Computed values

TiHf2NbO8 (Cm, #8)
functional: SevenNet-l3i5 (machine-learned potential)
Voigt–Reuss–Hill shear modulus: 41.30 GPa
VRH Young's modulus: 114.8 GPa
ν_VRH: 0.390
vL (polycrystal): 5.973 km s⁻¹
speed of sound (shear waves, polycrystal): 2.536 km s⁻¹
θD from elastic constants: 358.6 K

KYNiCl6 (P312, #149)
functional: DFT (PBEsol)
Voigt–Reuss–Hill shear modulus: 7.86 GPa
VRH Young's modulus: 20.68 GPa
C11: 39.36 GPa
C12: 18.57 GPa
C13: 13.13 GPa
C33: 17.89 GPa

Mg2Cd5STe6 (Cm, #8)
functional: PET-OMAD-S (machine-learned potential)
Voigt–Reuss–Hill shear modulus: 13.02 GPa
VRH Young's modulus: 35.25 GPa
ν_VRH: 0.353
vL (polycrystal): 3.336 km s⁻¹
speed of sound (shear waves, polycrystal): 1.588 km s⁻¹
θD from elastic constants: 166.9 K

FeTi2Si2 (Immm)
functional: SevenNet-0 (machine-learned potential)
Voigt–Reuss–Hill shear modulus: 58.56 GPa
VRH Young's modulus: 157.9 GPa
ν_VRH: 0.348
vL (polycrystal): 7.154 km s⁻¹
speed of sound (shear waves, polycrystal): 3.453 km s⁻¹
θD from elastic constants: 478.9 K

YFe2Al2 (I4/mmm, #139)
functional: MACE-MPA-0 (machine-learned potential)
Voigt–Reuss–Hill shear modulus: 51.37 GPa
VRH Young's modulus: 131.1 GPa
C11: 157.2 GPa
C12: 58.08 GPa
C13: 72.59 GPa
C33: 158.1 GPa

PtNiCu3Al5 (P4mm)
functional: DFT (PBEsol)
remark: doubtful
Voigt–Reuss–Hill shear modulus: 51.67 GPa
VRH Young's modulus: 139.1 GPa
C33: 180.7 GPa
ν_VRH: 0.346
vL (polycrystal): 5.429 km s⁻¹
speed of sound (shear waves, polycrystal): 2.634 km s⁻¹

Sr2ReCdO6 (Fm-3m, #225)
functional: DFT (PBEsol)
Voigt–Reuss–Hill shear modulus: 28.05 GPa
VRH Young's modulus: 78.86 GPa
C11: 224.2 GPa
C12: 96.49 GPa
C44: 14.97 GPa
highest spin moment of any atom: 0.409 μB

Cs2LiInCl6 (Fm-3m, #225)
functional: DFT (PBEsol)
Voigt–Reuss–Hill shear modulus: 13.54 GPa
VRH Young's modulus: 34.36 GPa
C11: 39.13 GPa
C12: 17.51 GPa
C44: 15.75 GPa

ZrTiCo2 (Fm-3m)
functional: EAM (force field)
Voigt–Reuss–Hill shear modulus: 36.42 GPa
VRH Young's modulus: 100.3 GPa
C11: 150.4 GPa
C12: 130.2 GPa
C44: 79.33 GPa
ν_VRH: 0.378

MgZrHg (P4/nmm, #129)
functional: DFT (PBEsol)
remark: doubtful
Voigt–Reuss–Hill shear modulus: 39.45 GPa
speed of sound (shear waves, polycrystal): 2.156 km s⁻¹
θD from elastic constants: 261.4 K

In2Al5P3As4 (R3m, #160)
functional: PET-OMat-S (machine-learned potential)
Voigt–Reuss–Hill shear modulus: 36.69 GPa
VRH Young's modulus: 92.81 GPa
C11: 120.4 GPa
C12: 41.25 GPa
C13: 33.88 GPa
C33: 132.8 GPa

Ti2Ta2W2C3 (C2/m)
functional: MACE-MPA-0 (machine-learned potential)
Voigt–Reuss–Hill shear modulus: 93.93 GPa
VRH Young's modulus: 251.2 GPa
ν_VRH: 0.337
vL (polycrystal): 5.597 km s⁻¹
speed of sound (shear waves, polycrystal): 2.774 km s⁻¹
θD from elastic constants: 394.0 K